rVV10 predicts that MnS2 (P-3m1) has a net magnetic moment of 1.0 μB/atom. r2SCAN meta-GGA gives Co2AlSi(110) (No. 225) (5.9 Å film) a net magnetic moment of 0.3 μB/atom. r2SCAN meta-GGA predicts that a thin film exposing the (010) face of Fe5Ni (about 15 Å thick ({110} on the underlying cubic axes)) (remark: not the ground state; doubtful: the result may owe much to the strain of another method's geometry) has a net magnetic moment of 2.4 μB/atom. DFT-LDA gives the (110) surface of TiAu2Cu (P4/mmm) (8.4 Å film) a net magnetic moment of 0.1 μB/atom. r2SCAN+D3(BJ) gives a sheet of NbMn2S6 (C2/m) (2 layers) a net magnetic moment of 0.6 μB/atom. PBEsol+SOC gives Mg4NiO5(100) (No. 12) (4.3 Å film) (remark: doubtful) a net magnetic moment of 0.1 μB/atom. HSE06 hybrid DFT gives a thin film exposing the (001) face of CrAl12 (about 8 Å thick) a net magnetic moment of 0.2 μB/atom. HSE06 hybrid DFT predicts that Np2TaRh9 (No. 164) has a net magnetic moment of 0.5 μB/atom. DFT (PBEsol) predicts that Cs2CrF6(110) (No. 225) (12.6 Å film) has a net magnetic moment of 0.2 μB/atom. PBEsol+U gives TiMn2O6 (No. 162) (remark: not the ground state) a net magnetic moment of 0.7 μB/atom. HSE03 predicts that NiGaO3(001) (No. 148) (8.8 Å film) has a net magnetic moment of 0.2 μB/atom. rVV10 predicts that a sheet of Hf2Zr2VSe10 (C2/m) (1 layer) has a net magnetic moment of 0.1 μB/atom.